First-principles data

When K3NbTeS3 (space group P1) is calculated with HSE06, the calculated band gap is 2.50 eV. When Si(CN2)2 (space group P-4n2) is calculated with HSE06, the calculated band gap is 5.53 eV. We ran HSE06 on La5LuSi12N22 (space group P4nc) and found that its calculated band gap is 4.47 eV. When SrTeO4 (space group Pbcn) is calculated with HSE06, the calculated band gap is 4.41 eV.